Computed values

Formula, Case, Functional, Remark, Result
"In-Ga-Zn oxide (amorphous, 2:3:1 metal atomic ratio)", "O atom (bonded to 2 In and 1 Ga; 3.06 Å from the defect) at an O vacancy holding one H (charge -1; as H on metal; the missing O was bonded to 2 In and 1 Ga; nearest metals Ga at 1.8 Å, In at 2.2 Å, In at 2.2 Å, Ga at 3.4 Å and In at 3.5 Å)", HSE06 on r²SCAN geometries, "such values missed their lab check; a learned potential made the glass; it may ionize in a larger cell; metals trap two of the electrons, and in HSE06 such forms are almost never as stable as charge +1; includes a lasting rearrangement of the glass", ¹⁷O QCC (C_Q) 4.30 MHz
amorphous Ga-Zn oxide (Ga:Zn = 5:1), "O atom (bonded to 3 Ga; to 3 Ga and 1 Zn without the defect; 3.78 Å from the defect) at interstitial H (charge -1; as a hydroxyl; nearest metals Ga at 2.3 Å, Zn at 2.8 Å, Ga at 3.0 Å, Ga at 3.1 Å and Ga at 3.1 Å)", r²SCAN, "such values missed their lab check; a learned potential made the glass; metals trap two of the electrons, and in HSE06 such forms are almost never as stable as charge +1", ¹⁷O QCC (C_Q) 4.93 MHz; asymmetry ηQ of the quadrupole coupling tensor 0.24
"In-Ga-Zn oxide (amorphous, 3:1:2 metal atomic ratio)", "O atom (bonded to 1 In and 3 Zn; 3.79 Å from the defect) at an O vacancy holding one H (charge +1; as H on metal; the missing O was bonded to 2 In and 1 Ga; nearest metals In at 2.0 Å, In at 2.4 Å, Ga at 2.4 Å, Ga at 3.2 Å and Zn at 3.5 Å)", HSE06 on r²SCAN geometries, such values missed their lab check; a learned potential made the glass, ¹⁷O QCC (C_Q) 3.18 MHz
amorphous In-Zn oxide (In:Zn = 1:3), "O atom (bonded to 2 In and 2 Zn; 2.89 Å from the defect) at an O vacancy (charge 0; the missing O was bonded to 2 In and 2 Zn; nearest metals Zn at 1.6 Å, Zn at 1.8 Å, In at 1.9 Å, In at 2.8 Å and Zn at 2.9 Å)", LAK on r²SCAN geometries, such values missed their lab check; a learned potential made the glass, ¹⁷O QCC (C_Q) -2.80 MHz
amorphous InGaZnO4, "O atom (bonded to 2 Ga and 1 Zn at 1.85 to 1.96 Å), defect-free, quenched sample 5", r²SCAN, such values missed their lab check; a learned potential made the glass, ¹⁷O QCC (C_Q) 5.91 MHz; asymmetry ηQ of the quadrupole coupling tensor 0.65
amorphous gallium zinc oxide with an atomic Ga:Zn ratio of 2:1, "O atom (bonded to 2 Ga and 1 Zn at 1.81 to 2.04 Å), defect-free, melt-quenched sample 1", r²SCAN with semicore states, "such values missed their lab check; a learned potential made the glass; the sign means little, as η is near 1", ¹⁷O QCC (C_Q) -5.36 MHz
amorphous indium zinc oxide with an atomic In:Zn ratio of 1:1, "O atom (bonded to 3 In and 1 Zn; 2.79 Å from the defect) at an O vacancy (charge 0; the missing O was bonded to 3 In and 1 Zn; nearest metals In at 2.0 Å, In at 2.4 Å, Zn at 2.6 Å, In at 2.8 Å and Zn at 3.4 Å)", LAK on r²SCAN geometries, such values missed their lab check; a learned potential made the glass, ¹⁷O QCC (C_Q) -2.72 MHz
"In-Ga-Zn oxide (amorphous, 4:1:1 metal atomic ratio)", "O atom (bonded to 3 In and 1 Zn; 3.05 Å from the defect) at an O vacancy (charge +2; the missing O was bonded to 4 In; nearest metals In at 2.3 Å, In at 2.3 Å, In at 2.5 Å, In at 2.6 Å and Ga at 3.7 Å)", r²SCAN, such values missed their lab check; a learned potential made the glass, ¹⁷O QCC (C_Q) 3.50 MHz; asymmetry ηQ of the quadrupole coupling tensor 0.46
amorphous In-Ga oxide (In:Ga = 1:2), "O atom (bonded to 4 In at 2.11 to 2.29 Å), defect-free, quenched sample 2", r²SCAN, such values missed their lab check; a learned potential made the glass, ¹⁷O QCC (C_Q) 2.48 MHz; asymmetry ηQ of the quadrupole coupling tensor 0.80
amorphous Ga-Zn oxide (Ga:Zn = 1:1), "O atom (neighbours Ga at 1.91 Å (which has 4 O), Ga at 1.91 Å (4 O), Zn at 2.01 Å (3 O), Zn at 2.14 Å (4 O); 2.68 Å from the defect) at an O vacancy holding one H (charge +1; as H on metal; the missing O was bonded to 1 Ga and 3 Zn; nearest metals Zn at 1.7 Å, Zn at 1.8 Å, Zn at 2.6 Å, Ga at 3.2 Å and Ga at 3.2 Å)", HSE06 on r²SCAN geometries, such values missed their lab check; a learned potential made the glass; includes a lasting rearrangement of the glass, ¹⁷O QCC (C_Q) 2.69 MHz; asymmetry ηQ of the quadrupole coupling tensor 0.87
amorphous indium zinc oxide with an atomic In:Zn ratio of 1:2, "O atom (bonded to 2 In and 1 Zn; 3.52 Å from the defect) at interstitial H (charge -1; as a hydroxyl; nearest metals Zn at 2.5 Å, Zn at 2.5 Å, In at 2.5 Å, Zn at 2.6 Å and Zn at 2.8 Å)", r²SCAN, "such values missed their lab check; a learned potential made the glass; metals trap two of the electrons, and in HSE06 such forms are almost never as stable as charge +1", ¹⁷O QCC (C_Q) 4.50 MHz; asymmetry ηQ of the quadrupole coupling tensor 0.32
"In-Ga-Zn oxide (amorphous, 2:1:1 metal atomic ratio)", "O atom (bonded to 3 In and 1 Zn at 2.01 to 2.27 Å), defect-free, melt-quenched sample 4", r²SCAN with semicore states, such values missed their lab check; a learned potential made the glass, ¹⁷O QCC (C_Q) 1.21 MHz